Computed values

crystal & symmetry & case & functional & remark & result \\
\hline
MnAl2TiO6 & R3 & +1% biaxial strain in the (0001) plane, other dimensions held & r2SCAN+rVV10 & not the ground state & net magnetization 0.50 μB per atom \\
MgVO3 & Cmcm & (010)-plane biaxial strain: -1% & LDA+U & - & directional harmonic mean hole mass ⟨1/mh*⟩⁻¹ 6.456 m0; highest spin magnetic moment among all atomic sites 1.048 μB \\
Ta6WMo5 & Immm & - & vdW-DF3-opt1 & - & electronic DOS in a window of about ±0.4 eV centered on the Fermi energy 0.746 states/eV per atom \\
Hf4Pt2In5 & P2/m & - & PET-OMAD-S (machine-learned potential) & - & formation energy per atom -0.51 eV/atom \\
ZrAgSb & Pnma & - & GGA-PBEsol & - & formation energy per atom -0.37 eV/atom \\
Sc3N & R-3c & - & SevenNet-0 (machine-learned potential) & - & volume per atom 18.5 A^3/atom \\
YRu2Zn3 & P6/mmm & - & HSE06 & - & calculated E_gap 0.00 eV \\
W5Al2C3 & R-3m & (11-20)-plane biaxial strain: -1.5% & r²SCAN & - & c 47.69 Å; volumetric mass density 13.34 g/cm^3; average nearest-neighbor distance 2.229 Å; shortest bond length from C to its first coordination sphere 2.085 Å; longest C bond length in the first coordination shell 2.182 Å; perpendicular strain ε⊥ along the (11-20) normal 1.341 % \\
AsAl3N3Sb & Cm & - & r²SCAN & - & As-site bond length averaged over the 3 nearest neighbours 2.570 Å \\
C12H10N2Te2 & P1 & - & LDA & - & volume per atom 10.7 A^3/atom \\
MgPb2ZnSe4 & I-4 & - & TASK & - & calculated min. direct gap 2.671 eV \\
GeH3Cl (germyl chloride) & Cmc2_1 & - & r2SCAN+D3(BJ)-ATM & - & volume per atom 16.0 A^3/atom \\
Lu3Cu3SeS5 & P31m & shear strain of +1.5% between the [1-100] and [11-20] directions & DSH & doubtful: the k-points may have missed a band edge, or a crossing of bands & calculated E_gap 2.93 eV \\
Ba2Co3P3 & Immm & - & MACE-MPA-0 (machine-learned potential) & - & shear modulus (VRH average) 34.37 GPa; VRH-averaged elastic modulus E 87.96 GPa; Poisson's ratio (Voigt–Reuss–Hill average) 0.280; longitudinal acoustic velocity (polycrystalline average) 4.483 km/s; shear sound speed (polycrystalline) 2.480 km/s; θD from the mean sound velocity 301.9 K \\
SrLaFeSnO6 & Pc & - & r2SCAN+rVV10 & not the ground state & effective mass of electrons 1.67 m0 \\
WRuCoSi3 & Pmm2 & - & HSEsol & - & electronic DOS in a window of about ±0.2 eV centered on the Fermi energy 0.282 states/eV per atom \\
HgPb3S2SeTe & I4mm & - & HSE06 & - & calculated E_gap 0.00 eV \\
RbCuWO4 & I-4 & - & HSE06 & - & lattice parameter a 5.917 Å; c 7.868 Å; volumetric mass density 4.785 g/cm^3; average nearest-neighbor distance 1.995 Å; shortest bond length from Rb to its first coordination sphere 2.997 Å; longest Rb bond length in the first coordination shell 3.249 Å \\
In2Au4BiSb & Amm2 & uniaxial ε_[010] = +1.6%, ε⊥ = 0 & r²SCAN & doubtful & energy difference ΔE with respect to the unstrained lattice 1.756 meV per atom \\
Ga2TaPO8 & Cmmm & 6 GPa & GGA-PBEsol & - & effective mass of electrons 0.80 m0 \\
HgCd3Se2Te2 & P3m1 & - & GGA-PBEsol & - & volume per atom 31.3 A^3/atom \\
Ga6AlN2As5 & Cm & - & r²SCAN & - & volume per atom 18.9 A^3/atom \\
tetragonal CsAuBr3 perovskite & I4/mmm & (001)-plane biaxial strain: -1.6% & GGA-PBEsol & - & energy difference ΔE with respect to the unstrained lattice 3.135 meV per atom; average in-plane stress (tensile positive) -0.958 GPa \\
Zn2BeCd3Se6 & P3m1 & - & rSCAN & - & calculated E_gap 1.21 eV \\
Cu2HgGeS2Te2 & Fmm2 & - & GGA-PBEsol & - & electronic DOS in a window of about ±0.2 eV centered on the Fermi energy 0.105 states/eV per atom \\
HfSn2Se6 & R-3 & (0001)-plane biaxial strain: -2% & HSE06+D3 & - & lattice parameter a 6.454 Å; c 19.45 Å; volumetric mass density 6.317 g/cm^3; average nearest-neighbor distance 2.674 Å; shortest bond length from Sn to its first coordination sphere 2.680 Å; longest Sn bond length in the first coordination shell 2.681 Å \\
Y4Ag3In & P4/mmm & - & PET-MAD-S 1.6 (machine-learned potential) & - & formation energy per atom -0.41 eV/atom \\
Ba5BiPO2 & Cm & - & LDA & - & calculated E_gap 1.06 eV \\
Pb2SnZnSe4 & Pm & at the lattice parameters of Pb2SnZnS4 & HSE06 & - & calculated E_gap 1.17 eV \\
BiMnF6 & R-3 & - & GGA-PBEsol & doubtful: it relaxed to a cell whose proportions differ from the given one's by over 8% & net magnetization 0.50 μB per atom \\
MnRh5Ga6 & Immm & at the lattice parameters of MnCo5Ga6 & GGA-PBEsol & - & calculated E_gap 0.00 eV \\
Be4FeGe & F-43m & - & optPBE-vdW & - & formation energy per atom -0.04 eV/atom \\